DFT results

## tetragonal SnAu₃Mg₂ [P4/mmm, No. 123]
r2SCAN meta-GGA results
total DOS at the Fermi energy calculated with SOC: 0.24 per eV per atom

## orthorhombic AlCo₂Pr₂ [Immm, No. 71]
r2SCAN meta-GGA results
reflectivity for light of wavelength 450 nm: 54 %
reflectivity for light of wavelength 550 nm: 56 %
reflectivity for light of wavelength 633 nm: 58 %
reflectivity for light of wavelength 650 nm: 59 %